Calculated properties

Calculations on the gas-phase reaction Ta((CH3)3CN)(N(CH3)2)3 → Ta(N(CH3)2)3 + (CH3)3CN with r2SCAN+rVV10//PBE0-D3(BJ) (remark: not checked against measurements; a species has a lower, rearranged form) yield a molar reaction enthalpy at 298 K of 582.0 kJ/mol. With HSE06, we obtain for Al_Hf in the TaC(001)/m-HfO2(001)/TaC(001) stack (distance to the outermost electrode plane 2.2 Å, interface 1, neighbours: 1 C, 5 O, sheet density 7.5×10¹³ cm⁻²) (remark: one site in one model) a number of electrons transferred from the defect to the electrode (Bader) of -0.26 and a charge state of the Al atom by Bader charge partitioning of 2.54 e. Calculations on Mo-decorated Σ5 (310)[001] symmetric tilt GB in face-centred cubic Rh (on Rh sites, solute coverage 4.38 atoms/nm²) with r2SCAN yield a min. Mo-Rh interatomic distance, d_min of 2.61 Å, a Bader-analysis charge state of the molybdenum solute (negative = electrons gained) of 1.10 e and a GB expansion along the plane normal, referenced to the clean GB of 0.04 Å. With r2SCAN, we obtain for an O atom (bonded to 4 In; 3.77 Å from the defect) at interstitial H (charge -1; as a hydroxyl; nearest metals Ga at 2.4 Å, Ga at 2.7 Å, In at 2.7 Å, Ga at 2.8 Å and Ga at 3.1 Å) in amorphous In-Ga-Zn-O (In:Ga:Zn = 2:1:1) (remark: not checked against measurements; a learned potential made the glass; the structure isn't a minimum in HSE06; it may ionize in a larger cell; metals trap two of the electrons, and in HSE06 such forms are almost never as stable as charge +1; without the cell's charged background, about 0.2 eV higher per unit of positive charge; with the core hole its sign may differ) an initial-state ΔBE(O 1s) vs. the O mean in the defect-free film of -0.39 eV and an initial-state O 1s core-level shift (CLS) from the same atom's binding energy in the pristine structure of 0.06 eV. With HSE06 ΔSCF on r2SCAN+rVV10 geometries, we obtain for a surface Al atom (bonded to 3 O, and to Cl of the adsorbate; 0.6 Å above the adsorbate-free surface's top heavy atom; one of 2 alike) beside reacted SiH2Cl2 (split into SiH2 (on O) and 2 × Cl (on Al)) on bare alpha-Al2O3 (0001) (coverage 0.73 × 10¹⁴ cm⁻²) (remark: its lab check passed, but had no case like this; other products may be lower) an aluminum 2p3/2 core-electron binding energy shift (ΔCEBE) from the same level in the substrate of -0.18 eV. With HSE06 (relaxed in HSE06), we obtain for amorphous indium zinc oxide (1:3 In:Zn) with one O replaced by F (O site originally coordinated by three Zn at 1.97, 1.99 and 2.06 Å and one In at 2.22 Å) (remark: a learned potential made the glass; not checked against measurements; one site in one model) an energy change on filling the oxygen vacancy from ½F2 (charge 0 before and +1 after, Fermi level at the conduction band edge, negative if favourable) of -4.84 eV and an energy change on filling the oxygen vacancy from ½F2 (charge +2 before and +1 after, Fermi level at the conduction band edge, negative if favourable) of -4.42 eV. Calculations on a C atom (in C4H10AlO4; bonded to 2 H, O and Al) of the adsorbed product of the step O-AlMe(OiPr)* + O3 → O-Al(OiPr)(CH2-OOOH)* (earlier: AlMe2(OiPr) monomer binds at O-H and loses Me as CH4) on OH-terminated α-cristobalite SiO2(101) bearing 4.9 single Si–OH groups per square nanometer (coverage 0.61 × 10¹⁴ cm⁻²) with PBEsol ΔSCF on r2SCAN+rVV10 geometries (remark: not checked against measurements; the product may have lower forms) yield a ΔEB(C 1s) relative to gaseous Me2AlOiPr (reference C bound to 3 H and Al) of 1.46 eV. Calculations on atomic F adsorbed on θ-TaN(0001), with a full layer of NH in the places of the next N (coverage 1.12 per nm²) with r2SCAN+rVV10 (remark: an idealized termination; at best metastable, as a reacted form is lower in r2SCAN+rVV10; a bond of the surface opens) yield a q_ads (Bader, net) of -0.71 e, an adsorbate-induced work-function shift, Δφ of 0.35 eV and an unsigned net spin moment of the adsorbate by Hirshfeld population analysis of 0.00 Bohr magnetons.